Calculated properties

dissociative electron attachment to gas-phase VO2 yielding O⁻ and VO by PBE0-D3(BJ)//ωB97X-D3(BJ) (remark: not checked against measurements) => 0 K thermochemical limit for the reaction 3.80 eV
dissociative electron ionisation of an isolated ScI2 molecule giving neutral ScI, I⁺ and 2 outgoing electrons by PBE0-D3(BJ)//ωB97X-D3(BJ) (remark: not checked against measurements; includes a large, rough spin-orbit shift; a ground state's spin is unsure) => 0 K thermochemical limit for the reaction 13.98 eV
Cl atom loss from gaseous SnCl3(O2CH) upon electron attachment, with rearrangement of the SnCl2(O2CH)⁻ fragment by ωB97M-V//ωB97X-D3(BJ) (remark: not checked against measurements) => 0 K thermochemical limit for the reaction -0.47 eV
dissociative electron ionisation of an isolated MoS3 molecule giving neutral MoS2, S⁺ and 2 outgoing electrons by ωB97M-V//ωB97X-D3(BJ) (remark: not checked against measurements) => 0 K thermochemical limit for the reaction 14.38 eV
gas-phase dissociative electron attachment e⁻ + SnH2(vinyl) → SnH(vinyl) + H⁻ by r2SCAN-D4//ωB97X-D3(BJ) (remark: not checked against measurements) => 0 K thermochemical limit for the reaction 1.36 eV
dissociative electron attachment to gas-phase SiHI2 yielding I⁻ and SiHI by ωB97M-V//ωB97X-D3(BJ) (remark: not checked against measurements) => 0 K thermochemical limit for the reaction -1.20 eV
gas-phase dissociative ionization e⁻ + Mo(CO)2(CNMe) → Mo(CO)(CNMe)⁺ + CO + 2 e⁻, CNMe: methyl isocyanide by PBE0-D3(BJ)//ωB97X-D3(BJ) (remark: not checked against measurements) => 0 K thermochemical limit for the reaction 8.47 eV
gas-phase dissociative ionization e⁻ + PdCp(NH2) → Pd(NH2) + Cp⁺ + 2 e⁻ by PBE0-D3(BJ)//ωB97X-D3(BJ) (remark: not checked against measurements) => 0 K thermochemical limit for the reaction 10.46 eV
gas-phase ion-pair formation e⁻ + ZnH(SiMe3) → ZnH⁻ + SiMe3⁺ + e⁻ by B2GP-PLYP-D3(BJ)//ωB97X-D3(BJ) (remark: not checked against measurements) => 0 K thermochemical limit for the reaction 8.29 eV
gas-phase dissociative electron attachment e⁻ + LaCl3(OMe2) → LaCl3⁻ + Me2O by B2GP-PLYP-D3(BJ)//ωB97X-D3(BJ) (remark: not checked against measurements) => 0 K thermochemical limit for the reaction -0.16 eV
gas-phase dissociative ionization e⁻ + BH2Me → BH2⁺ + CH3 + 2 e⁻ by CCSD(T)//ωB97X-D3(BJ) (remark: not checked against measurements) => 0 K thermochemical limit for the reaction 12.67 eV
gas-phase ion-pair dissociation e⁻ + RuFCl2 → RuCl2⁺ + F⁻ + e⁻ by ωB97M-V//ωB97X-D3(BJ) (remark: not checked against measurements) => 0 K thermochemical limit for the reaction 9.69 eV